| Compound | Symmetry | Method | Permittivity at 633 nm (ε1) | Permittivity at 633 nm (ε2) |
|---|---|---|---|---|
| CSc3Sn | Pm-3m, No. 221 | r2SCAN meta-GGA | 10 | 18 |